{"formula": "Fe2MnPt5", "sg": "Cmmm", "xc": "r2SCAN + spin-orbit coupling", "magnetocrystalline anisotropy constant [MJ/m³]": 4.56, "E_MCA [meV per magnetic atom]": 1.1}
{"formula": "BiO6VZn2", "sg": "P-1", "case": "vanadium on the Zn site, Wyckoff position 2i (0.28, 0.39, 0.67), at the chemical potential limit that most favours the defect", "xc": "r2SCAN with HSE06 band edges", "defect formation energy with E_F halfway between the VBM and CBM [eV]": -0.07}
{"formula": "Hf4IrPt3", "sg": "Pmm2", "xc": "r2SCAN", "V_zz at the Ir nucleus [×10²¹ V/m²]": 26.7, "η of the EFG at Ir": 0.24, "magnitude of e²qQ/h at the Ir site [MHz]": 528, "highest pure quadrupole resonance frequency of iridium [MHz]": 266}
{"formula": "Al0.7Si0.3O1.65/GaN", "xc": "r2SCAN", "remark": "a learned potential made the glass", "dielectric film density [g/cc]": 2.523, "insulator's high-frequency relative permittivity ε_∞": 2.377}
{"formula": "Ca2Ir", "sg": "C2/m", "xc": "r2SCAN", "V_zz at the Ir nucleus [×10²¹ V/m²]": 5.19, "η of the EFG at Ir": 0.68, "magnitude of e²qQ/h at the Ir site [MHz]": 102, "highest pure quadrupole resonance frequency of iridium [MHz]": 55.1}
{"formula": "LiO2Ta", "sg": "P6_3/mmc", "xc": "r2SCAN + spin-orbit coupling", "relaxation-time-normalized electrical conductivity of the undoped crystal at 900 K [×10¹⁸ per Ω m s]": 5.4e-05}
{"formula": "CoNbRhZn", "sg": "F-43m", "xc": "r2SCAN + spin-orbit coupling", "magnetocrystalline anisotropy constant [MJ/m³]": -1.13, "E_MCA [meV per magnetic atom]": -0.39}
{"formula": "AuCuMn", "sg": "I4mm", "xc": "r2SCAN + spin-orbit coupling", "orbital contribution to the Mn magnetic moment with spins oriented along the c axis [μB]": 0.010, "manganese orbital moment m_orb for S ∥ a [μB]": -0.003}
{"formula": "BIrNi", "sg": "Fdd2", "xc": "r2SCAN", "magnitude of e²qQ/h at the Ir site [MHz]": 431, "highest pure quadrupole resonance frequency of iridium [MHz]": 227}
{"formula": "Zr6FeSb2", "sg": "P-62m", "xc": "r2SCAN + spin-orbit coupling", "magnetocrystalline anisotropy constant [MJ/m³]": 0.061, "E_MCA [meV per magnetic atom]": 0.073}
{"formula": "Mg2CdZnO4", "sg": "I-42m", "case": "V on Mg's site", "xc": "r2SCAN with HSE06 band edges", "remark": "further charges may be stable", "zero-phonon line for electron capture in charge state +3 [eV]": 1.77}
{"formula": "Ga3IrRh2Ti3", "sg": "P-62m", "xc": "r2SCAN", "V_zz at the Ir nucleus [×10²¹ V/m²]": 11.5, "η of the EFG at Ir": 0.04, "magnitude of e²qQ/h at the Ir site [MHz]": 228, "highest pure quadrupole resonance frequency of iridium [MHz]": 114}
{"formula": "potassium rhodizonate (C3KO3)", "xc": "r2SCAN shifted to the HSE06 gap", "linear absorption coefficient (direct transitions, 589 nm) [per μm]": 63, "maximum theoretical PV efficiency for a 0.5-micrometer-thick absorber (direct absorption only) [%]": 19.6}
{"formula": "AgBi3O10P2", "sg": "P1", "case": "Sn replacing Bi, 1a site at x = 0.18, y = 0.59, z = 0.07, in equilibrium with the competing phases the host would decompose into", "xc": "r2SCAN with HSE06 band edges", "defect formation energy ΔH_D,q (q = +1, E_F = E_V) [eV]": 0.81}
{"formula": "FeNiO3", "sg": "R3", "xc": "r2SCAN+U", "Ni c-axis RMS displacement at 298 K [Å]": 0.065, "rms displacement of Ni perpendicular to c at 298 K [Å]": 0.063, "Fe c-axis RMS displacement at 298 K [Å]": 0.062, "rms displacement of Fe perpendicular to c at 298 K [Å]": 0.058, "O c-axis RMS displacement at 298 K [Å]": 0.072, "rms displacement of O perpendicular to c at 298 K [Å]": 0.069}
{"formula": "MnRu4Al3", "sg": "P4/mmm", "xc": "r2SCAN + spin-orbit coupling", "Mn orbital moment for magnetization along the b axis [μB]": 0.016, "Ru orbital moment for magnetization along the b axis [μB]": 0.014, "orbital contribution to the Mn magnetic moment with spins oriented along the c axis [μB]": 0.023, "orbital contribution to the Ru magnetic moment with spins oriented along the c axis [μB]": 0.014}
{"formula": "As3Ca3Ga", "sg": "Pnma", "xc": "r2SCAN + spin-orbit coupling", "remark": "The undoped crystal's own electrons and holes change the coefficient by 10 μV/K or more up to 10¹⁹ per cm³ at 900 K, and the second set's often at heavier doping and lower temperature too. Those values hang on the gap, and on giving electrons and holes the same relaxation time. r2SCAN usually makes a gap too narrow. HSE06 gives these bands a gap of 0.95 eV", "intrinsic a-axis conductivity normalised by the relaxation time τ at 300 K [×10¹⁸ per Ω m s]": 1.6e-06, "relaxation-time-normalized electrical conductivity of the undoped crystal parallel to the b axis at 300 K [×10¹⁸ per Ω m s]": 6.8e-06, "σ_c/τ (undoped, 300 K) [×10¹⁸ per Ω m s]": 1.2e-06}
{"formula": "melt-quenched amorphous Te0.76Sb0.24", "xc": "r2SCAN with HSE06's shift", "calculated Tauc gap energy E_T [eV]": 0.746}
{"formula": "FeGa2Ru3", "sg": "P4/mmm", "xc": "r2SCAN + spin-orbit coupling", "magnetocrystalline anisotropy constant [MJ/m³]": 0.29, "E_MCA [meV per magnetic atom]": 0.14}
{"formula": "AuCu4Pd7", "sg": "P-3m1", "xc": "r2SCAN", "V_zz at the Au nucleus [×10²¹ V/m²]": -0.81, "η of the EFG at Au": 0.00, "magnitude of e²qQ/h at the Au site [MHz]": 10.8, "highest pure quadrupole resonance frequency of gold [MHz]": 5.38}
{"formula": "CdMg6O8Zn", "sg": "P4/mmm", "xc": "r2SCAN + spin-orbit coupling", "intrinsic a-axis conductivity normalised by the relaxation time τ at 900 K [×10¹⁸ per Ω m s]": 2.2e-05, "σ_c/τ (undoped, 900 K) [×10¹⁸ per Ω m s]": 1e-05}
{"formula": "Ge(111) [Fd-3m] covered by SrZn2As2(0001) [P-3m1]", "xc": "r2SCAN+rVV10", "work of interfacial separation [J m⁻²]": 1.38, "interface dipole potential step ΔV [eV]": -0.41}
{"formula": "Ir2TaV", "sg": "P4/mmm", "xc": "r2SCAN", "V_zz at the Ir nucleus [×10²¹ V/m²]": 6.63, "η of the EFG at Ir": 0.45, "magnitude of e²qQ/h at the Ir site [MHz]": 131, "highest pure quadrupole resonance frequency of iridium [MHz]": 67.6}
{"formula": "AsCa5Ge2", "sg": "I4/mcm", "xc": "r2SCAN", "E_f [eV/atom]": -0.91}